Simulation summary

When the Ni-Ga compound Ni3Ga (space group Fm-3m, no. 225) is calculated with WC, the formation energy is -0.3 eV/atom.